| compound | method | remark | result |
|---|---|---|---|
| amorphous 44.9Al₂O₃–44.9SiO₂–10.1HfO₂ (mol%) | r2SCAN with HSE06's shift | a learned potential made the glass | theoretical Tauc gap 6.107 eV; refractive index at 633 nm 1.648 |
| amorphous Zr52Ta25Al23 oxide | r2SCAN with HSE06's shift | a learned potential made the glass | theoretical Tauc gap 4.956 eV; refractive index at 633 nm 2.067 |
| amorphous 60.1TiO₂–22.7Nb₂O₅–17.2SiO₂ (mol%) | r2SCAN with HSE06's shift | a learned potential made the glass | theoretical Tauc gap 4.101 eV; refractive index at 633 nm 2.179 |
| a-As₄₃Se₅₇ | r2SCAN with HSE06's shift | a learned potential made the glass; this method failed a lab check: Tauc gap, between like materials | theoretical Tauc gap 1.544 eV |
| a-As₄₂S₅₈ | r2SCAN with HSE06's shift | a learned potential made the glass; this method failed a lab check: Tauc gap, between like materials | theoretical Tauc gap 2.102 eV |
| amorphous 75.4Al₂O₃–24.6ZrO₂ (mol%) | r2SCAN with HSE06's shift | a learned potential made the glass | theoretical Tauc gap 5.555 eV; refractive index at 633 nm 1.785 |
| a-Ge₃₂As₁₃Te₅₅ | r2SCAN with HSE06's shift | a learned potential made the glass; this method failed a lab check: Tauc gap, between like materials | theoretical Tauc gap 0.458 eV |
| a-Si₀.₈₈Mg₀.₁₂O₁.₇₁₆N₀.₁₁ | r2SCAN with HSE06's shift | a learned potential made the glass | theoretical Tauc gap 6.096 eV; refractive index at 633 nm 1.537 |
| a-Al₀.₃₉Y₀.₂₆Si₀.₁₈Ba₀.₁₇O₀.₇₃₇N₀.₅₁₂ | r2SCAN with HSE06's shift | a learned potential made the glass | theoretical Tauc gap 3.747 eV; refractive index at 633 nm 1.970 |